Calculated properties

One HF molecule in amorphous SiO2 of low density (at one cell's lowest site, centred 2.65 Å from the nearest atom of the undisturbed glass, closest contact H to O 1.71 Å) was studied in r2SCAN on r2SCAN+rVV10 geometries (remark: not checked against measurements; the glass is a bond-switching model), where its insertion energy (from the gas phase, negative when bound) equals -0.37 eV. Within ωB97M-V//PBE0-D3(BJ), the gas-phase reaction Al(CH3CH(CH2)CH3)2Br → Al(CH3CH(CH2)CH3)(CH3CHCH2)Br + CH3 (remark: not checked against measurements) is found to have an enthalpy of reaction at 298 K of 326.2 kJ mol⁻¹. Within HSE06 on r2SCAN geometries, a Zn atom (bonded to 5 O; to 4 O without the defect; 2.61 Å from the defect) at interstitial H (charge -1; as a hydroxyl; nearest metals Ga at 2.4 Å, Zn at 2.6 Å, In at 2.9 Å, Zn at 3.0 Å and Zn at 3.0 Å) in a-InGaZnO (In:Ga:Zn = 1:3:2) (remark: such values missed their lab check; a learned potential made the glass; metals trap two of the electrons, and in HSE06 such forms are almost never as stable as charge +1; includes a lasting rearrangement of the glass; the sign means little, as η is near 1) is found to have a ⁶⁷Zn quadrupole coupling C_Q (eQV_zz/h) of 12.3 MHz. the reaction Hf(N(CH3)2)* → Hf(CH3NCH2)* + H* on Hf/N-terminated HfN(100) was studied in harmonic transition-state theory on rev-vdW-DF2 (remark: this method missed its lab check on barriers; the program warned about an electronic state; the barrier may be too low, as DFT didn't follow the whole path), where its decadic logarithm of the forward rate coefficient in s⁻¹ at 200 °C equals 8.6, its decadic logarithm of the forward rate coefficient in s⁻¹ at 300 °C equals 9.3, its decadic logarithm of the forward rate coefficient in s⁻¹ at 400 °C equals 9.8 and its log10 of the reverse rate constant in s⁻¹ at 300 °C, per site at unit coverages equals 6.8. A Mg dopant on a Ge site in α-quartz germania [P3₁21, trigonal] was studied in DD-RSH-CAM (remark: this charge state isn't settled), where its minimum Mg–O interatomic distance in charge state -2 equals 1.89 Å and its displacement of Mg from the lattice site in charge state -2 equals 0.14 Å. an isolated neutral Si–Mo atom pair (lowest electronic state found, classical scattering by the repulsive part of the potential, by centre-of-mass energy) was studied in scalar-relativistic CCSD(T) (remark: not checked against measurements; less sure, as one determinant describes the pair poorly), where its transport cross section at 100 eV equals 3.76 Å², its transport cross section at 300 eV equals 2.26 Å², its transport cross section at 1000 eV equals 1.10 Å² and its transport cross section at 3000 eV equals 0.525 Å². Within r2SCAN+SOC + Boltzmann transport with a constant mean free path, AuTe2Cl [Cmcm] (r2SCAN structure, axes a < c < b) (remark: the same calculation in r2SCAN missed its lab check; without dispersion, so weakly bound layers or chains may lie too far apart; its Fermi surface is small, so slight doping could change this greatly; so anisotropic that a polycrystal's value can lie far from the mean; numerically unsure, as it hardly conducts in one direction) is found to have a 295 K Hall concentration (unsigned, from the mean Hall coefficient) of 0.0368 ×10²² cm⁻³. Mo adatom on free-standing monolayer h-BN was studied in hybrid DFT (HSE06) (remark: not checked against measurements), where its binding energy of the free neutral atom to the sheet (positive if bound) equals 0.02 eV. Within HSE06 ΔSCF on r2SCAN geometries, an O atom (neighbours Zn at 1.94 Å (which has 5 O), In at 2.00 Å (5 O), In at 2.08 Å (5 O); 3.76 Å from the defect) at interstitial H (charge -1; as H on metal; nearest metals In at 1.7 Å, Zn at 2.4 Å, Zn at 2.4 Å, Zn at 2.5 Å and In at 2.8 Å) in a-InGaZnO (In:Ga:Zn = 3:1:2) (remark: not checked against measurements; a learned potential made the glass; usually not the lowest form at this charge; without the cell's charged background, about 0.2 eV higher per unit of positive charge) is found to have an oxygen 1s core-level binding energy minus its mean value in the film without defects of -0.86 eV. An O atom (of a hydroxyl; neighbours Zn at 1.97 Å (which has 4 O), Zn at 1.99 Å (5 O); H at 0.972 Å; 0.97 Å from the defect) at interstitial H (charge +1; as a hydroxyl; nearest metals Zn at 2.4 Å, Zn at 2.5 Å, In at 2.7 Å, Ga at 2.7 Å and Zn at 2.8 Å) in amorphous phase of InGaZnO₄ (3 K/ps quench) was studied in LAK ΔSCF on r2SCAN geometries (remark: a learned potential made the glass; includes a lasting rearrangement of the glass; without the cell's charged background, about 0.2 eV higher per unit of positive charge), where its oxygen 1s core-level binding energy minus its mean value in the film without defects equals 1.48 eV. TiO₂:Zr (α-PbO₂ structure, 2 Zr_Ti in the 8-f.u. cell) (one quasi-random cell, stress-free) was studied in DFT (PBEsol) (remark: the same calculation in r2SCAN+rVV10 missed its lab check; these methods wrongly put other TiO2 phases below rutile; the α-PbO2-type cell's phonons weren't tested), where its energy difference ΔE relative to the rutile structure equals -55.0 meV per formula unit. Within PBEsol ΔSCF on r2SCAN+rVV10 geometries, a surface Ru atom (bonded to 9 Ru, and to Mo of the adsorbate; level with the adsorbate-free surface's top heavy atom) beside the adsorbed product of the step MoCl5 → MoCl4* + Cl* on bare Ru(0001) (coverage 0.99 per nm²) (remark: its lab check passed, but had no case like this; the product may have lower forms) is found to have a Ru 3d5/2 core-level binding energy (CLBE, Fermi-level reference, aligned to one measured peak) of 279.96 eV and a binding energy offset of the ruthenium 3d5/2 photoemission peak from the substrate's own peak of -0.03 eV. gaseous BFI (name: fluoroiodoboron) was studied in binary-encounter-Bethe (BEB) theory on Hartree-Fock orbitals with an ωB97M-V threshold (remark: not checked against measurements), where its electron-impact total ionization cross section (TICS) at 10 eV equals 0.157 Å², its electron-impact total ionization cross section (TICS) at 12 eV equals 0.746 Å², its electron-impact total ionization cross section (TICS) at 15 eV equals 1.98 Å², its electron-impact total ionization cross section (TICS) at 20 eV equals 3.69 Å², its electron-impact total ionization cross section (TICS) at 30 eV equals 5.91 Å² and its electron-impact total ionization cross section (TICS) at 50 eV equals 7.44 Å². Within PBE0-D3(BJ)//ωB97X-D3(BJ), the gas-phase dissociative electron attachment e⁻ + SiF2(OMe) → SiF(OMe) + F⁻ (remark: not checked against measurements) is found to have a 0 K thermochemical limit for the reaction of 1.27 eV. Within DFT (LDA), wurtzite ZnO with Be on 8.33% of the cation sites ((0001) film at -2% biaxial strain, one quasi-random Zn44Be4O48 cell) (remark: not checked against measurements) is found to have an a-axis lattice constant of 3.079 Å and a c lattice parameter of 5.179 Å. Within DFT (r2SCAN), In-doped β-Ga₂O₃ (C2/m, 1.67% of Ga sites substituted, 6.3×10²⁰ cm⁻³) (periodic array of neutral dopants, site beside 6 O, at the undoped r2SCAN lattice, no spin-orbit coupling) (remark: not checked against measurements) is found to have a folding-corrected conduction band slope dE/dk relative to the undoped band's, at the energy one electron per dopant would fill up to of 1, a spectral weight of the unfolded conduction band at the level corresponding to one electron per dopant of 100 %, a contribution of indium orbitals to the conduction band at the hypothetical Fermi surface for one electron per dopant of 1.5 % and a projected weight of the undoped conduction band on the atom to be replaced, at the level one electron per dopant would reach of 0.9 %.